DFT results

SrTiO3 in Pm-3m, cubic perovskite structure, in shear on (110) along [1-10], other stresses relaxed | r2SCAN (remark: in r2SCAN the structure is unstable, or nearly so, even before it's strained) | distance between the Ti-O neighbours that the load stretches most (at 38.5% shear strain) 2.502 Å